Simulation summary

HSE06@PBE run on ordered GaSe0.5S0.5 (P3m1, trigonal), P3m1 site ordering, fraction of unlike pairs = 0% finished: theoretical band gap = 1.9 eV
HSE06 run on Si3GeSn2 (Imm2, orthorhombic), +1.5% biaxial strain parallel to (001) (remark: doubtful: the step to a band edge, which was taken from another method's bands, may not hold here) finished: theoretical band gap = 0.7 eV
PBEsol run on ordered Au3Sn0.5Ge0.5 (Pmm2, orthorhombic) finished: theoretical band gap = 0.0 eV
HSE06 run on BaVSe3 (P6_3/mmc, hexagonal), FM ordering finished: theoretical band gap = 0.0 eV
PBE run on GeZrO4 (P-4m2) finished: theoretical band gap = 1.0 eV
r2SCAN+D3(BJ)-ATM run on SiSSe (P3m1), +2.25% shear strain between [1-100] and [0001] finished: theoretical band gap = 1.0 eV
HSE06@PBE run on In2Ga3AlN6 (Pm, monoclinic) finished: theoretical band gap = 1.6 eV
LDA run on AsMnSe3 (C2/m, monoclinic) (remark: doubtful: the gap is so narrow that the bands may be crossed or inverted) finished: theoretical band gap = 0.1 eV